{"formula": "4Ha-TaSe2", "xc": "r2SCAN+rVV10", "pressure shift rate of the highest-frequency vibrational mode [cm-1/GPa]": 3.4, "Grüneisen parameter of the highest-frequency mode": 0.46, "lowest mode Grüneisen parameter γi, excluding modes below 50 cm-1": 0.14, "volumetric elastic modulus [GPa]": 36, "experiment": "TaSe2 (phase not stated): bulk modulus 44 GPa"}
{"formula": "Sc3TlB", "sg": "Pm-3m", "xc": "DFT-r2SCAN", "pressure shift rate of the highest-frequency vibrational mode [cm-1/GPa]": 6.3, "Grüneisen parameter of the highest-frequency mode": 1.12, "lowest mode Grüneisen parameter γi, excluding modes below 50 cm-1": 0.3, "volumetric elastic modulus [GPa]": 82}
{"formula": "LaPtGa", "sg": "Pnma", "xc": "DFT-r2SCAN", "pressure shift rate of the highest-frequency vibrational mode [cm-1/GPa]": 2.9, "Grüneisen parameter of the highest-frequency mode": 1.56, "lowest mode Grüneisen parameter γi, excluding modes below 50 cm-1": 1.3, "volumetric elastic modulus [GPa]": 100}
{"formula": "Bi2WO6", "sg": "Aea2", "xc": "DFT-r2SCAN", "pressure shift rate of the highest-frequency vibrational mode [cm-1/GPa]": 7.7, "Grüneisen parameter of the highest-frequency mode": 0.54, "lowest mode Grüneisen parameter γi, excluding modes below 50 cm-1": -1.9, "volumetric elastic modulus [GPa]": 69}
{"formula": "chromatite (CaCrO4)", "xc": "DFT-r2SCAN", "pressure shift rate of the highest-frequency vibrational mode [cm-1/GPa]": 5.4, "Grüneisen parameter of the highest-frequency mode": 0.45, "lowest mode Grüneisen parameter γi, excluding modes below 50 cm-1": -13.3, "volumetric elastic modulus [GPa]": 78, "experiment": "bulk modulus 103.7 GPa"}
{"formula": "NbCrSi", "sg": "P-62m", "xc": "DFT-r2SCAN", "pressure shift rate of the highest-frequency vibrational mode [cm-1/GPa]": 4.1, "Grüneisen parameter of the highest-frequency mode": 1.51, "lowest mode Grüneisen parameter γi, excluding modes below 50 cm-1": 1.12, "volumetric elastic modulus [GPa]": 172}
{"formula": "WMo2O6", "sg": "P42/mnm", "xc": "r2SCAN+U", "pressure shift rate of the highest-frequency vibrational mode [cm-1/GPa]": 3.6, "Grüneisen parameter of the highest-frequency mode": 0.96, "lowest mode Grüneisen parameter γi, excluding modes below 50 cm-1": -6.2, "volumetric elastic modulus [GPa]": 219}
{"formula": "Ba2IrO4", "sg": "I4/mmm", "xc": "DFT-r2SCAN", "pressure shift rate of the highest-frequency vibrational mode [cm-1/GPa]": 12.0, "Grüneisen parameter of the highest-frequency mode": 2.71, "lowest mode Grüneisen parameter γi, excluding modes below 50 cm-1": 0.44, "volumetric elastic modulus [GPa]": 124}
{"formula": "CdGaPS", "sg": "R3m", "xc": "DFT-r2SCAN", "pressure shift rate of the highest-frequency vibrational mode [cm-1/GPa]": 6.1, "Grüneisen parameter of the highest-frequency mode": 1.28, "lowest mode Grüneisen parameter γi, excluding modes below 50 cm-1": -1.6, "volumetric elastic modulus [GPa]": 72}
{"formula": "Ag2GaBS4", "sg": "I-4", "xc": "DFT-r2SCAN", "pressure shift rate of the highest-frequency vibrational mode [cm-1/GPa]": 10.0, "Grüneisen parameter of the highest-frequency mode": 1.34, "lowest mode Grüneisen parameter γi, excluding modes below 50 cm-1": 0.63, "volumetric elastic modulus [GPa]": 81}
{"formula": "La6WO12", "sg": "R-3", "xc": "DFT-r2SCAN", "pressure shift rate of the highest-frequency vibrational mode [cm-1/GPa]": 4.8, "Grüneisen parameter of the highest-frequency mode": 0.84, "lowest mode Grüneisen parameter γi, excluding modes below 50 cm-1": 0.62, "volumetric elastic modulus [GPa]": 132}
{"formula": "K2PdF6", "sg": "P-3m1", "xc": "DFT-r2SCAN", "pressure shift rate of the highest-frequency vibrational mode [cm-1/GPa]": 6.0, "Grüneisen parameter of the highest-frequency mode": 0.33, "lowest mode Grüneisen parameter γi, excluding modes below 50 cm-1": 0.18, "volumetric elastic modulus [GPa]": 32}
{"formula": "Cs2Cu3ZrF12", "sg": "R-3m", "xc": "DFT-r2SCAN", "pressure shift rate of the highest-frequency vibrational mode [cm-1/GPa]": 7.3, "Grüneisen parameter of the highest-frequency mode": 0.49, "lowest mode Grüneisen parameter γi, excluding modes below 50 cm-1": -0.7, "volumetric elastic modulus [GPa]": 38}
{"formula": "BaNiSn3", "sg": "I4mm", "xc": "DFT-r2SCAN", "pressure shift rate of the highest-frequency vibrational mode [cm-1/GPa]": 7.3, "Grüneisen parameter of the highest-frequency mode": 2.35, "lowest mode Grüneisen parameter γi, excluding modes below 50 cm-1": 1.2, "volumetric elastic modulus [GPa]": 62}
{"formula": "Zr2Fe3Si", "sg": "P63/mmc", "xc": "DFT-r2SCAN", "pressure shift rate of the highest-frequency vibrational mode [cm-1/GPa]": 4.8, "Grüneisen parameter of the highest-frequency mode": 1.92, "lowest mode Grüneisen parameter γi, excluding modes below 50 cm-1": 0.84, "volumetric elastic modulus [GPa]": 145}
{"formula": "Sc3Hf5N8", "sg": "R-3m", "xc": "DFT-r2SCAN", "pressure shift rate of the highest-frequency vibrational mode [cm-1/GPa]": 3.3, "Grüneisen parameter of the highest-frequency mode": 1.47, "lowest mode Grüneisen parameter γi, excluding modes below 50 cm-1": 1.09, "volumetric elastic modulus [GPa]": 254}